We ran HSE06@PBE on SrPbZr2O6 [Pmm2] (remark: doubtful: the step to a band edge, which was taken from another method's bands, may not hold here) and found that its calculated E_g is 4.7 eV.